First-principles data

rhombohedral tetraaluminium tricarbide in R-3m by HSE06 -> theoretical min. direct gap 2.89 eV
NaSbTe2 in R-3m by r²SCAN+rVV10 -> mean atomic volume 31 Å³ per atom